PET-MAD-S 1.6+D3(BJ) (machine-learned potential) run on InGaAsSb (Cm), (010) face, 4.3 Å film finished: surface energy = 0.5 J/m²
HISS run on HfZr4Zn5 (P4/mmm), (110) face, 9.3 Å film (remark: doubtful: it includes the strain energy of another functional's geometry) finished: surface energy = 2.0 J/m²
r²SCAN run on Co3Si (I4/mmm), (100) face, 3.5 Å film (remark: doubtful: it includes the strain energy of another functional's geometry) finished: surface energy = 2.0 J/m²
GGA-PBEsol run on Ir5Pt (Cmmm), (100) surface, 3.8 Å film finished: surface energy = 3.1 J/m²
PET-OMat-S (machine-learned potential) run on Sc5SbTe4 (I4/m), (100) surface, 9.2 Å film finished: surface energy = 0.5 J/m²
optB86b-vdW run on AgAt (F-43m), (110) face, 7.0 Å film (remark: doubtful: it includes the strain energy of another functional's geometry) finished: surface energy = 0.2 J/m²
SOGGA run on CsO2Cl (Cmcm), (100) face, 16.2 Å film (remark: doubtful: it includes the strain energy of another functional's geometry) finished: surface energy = 0.2 J/m²
GGA-PBEsol run on VCo4Ga3 (I4/mmm), (100) face, 4.0 Å film finished: surface energy = 1.9 J/m²
SevenNet-l3i5+D3(BJ) (machine-learned potential) run on Al2CO (I-42d), (110) surface, 7.8 Å film finished: surface energy = 2.1 J/m²
r²SCAN run on Ca2Mg3Au2Ga (Cm), (010) face, 4.4 Å film finished: surface energy = 0.9 J/m²
MACE-MPA-0 (machine-learned potential) run on Nb5Mo (P4/mmm), (110) face, 9.2 Å film finished: surface energy = 2.2 J/m²
GGA-PBEsol run on Ru2Ir2CuAl3 (R-3m), (11-20) face, 8.4 Å film finished: surface energy = 2.5 J/m²